DFT results

otherwise hydrogen-terminated Si(001) 2x1 surface with rebonded SB-type steps, reaction AsH3(g) → AsH2* + H* (dissociative adsorption) at the two atoms of the upper terrace's last dimer (bare Si and bare Si), slab model with a 4.73 nm² lateral cell | r²SCAN+rVV10 | zero-point correction to the activation barrier (from the adsorbed state): -0.08 eV | zero-point correction to the transition-state energy (relative to the separated reactants): -0.01 eV | zero-point correction to the adsorption energy before reaction: 0.07 eV | zero-point correction to the reaction energy (from the separated reactants to the product): 0.06 eV
a-SiO$_{2}$ with 4.1 Si-CH$_{3}$ groups/nm², etch step (*O)3Si(CH3) + HF(g) + HF(g) → (*O)3SiF + CH4(g) + HF(g) (HF replacing CH3, with a second HF as the proton's relay), initial coordination shell of the reacting Si: 3 O at 1.62, 1.64 and 1.67 Å plus 1 C at 1.85 Å, scissile bond 1.85 Å, supercell area 1.45 nm² | r²SCAN+rVV10 (remark: one patch of a glass that a learned potential made; one site of one small amorphous model) | zero-point correction to the activation barrier (from the adsorbed state): -0.12 eV | zero-point correction to the transition-state energy (relative to the separated reactants): 0.03 eV | zero-point correction to the co-adsorption energy of both molecules before reaction: 0.15 eV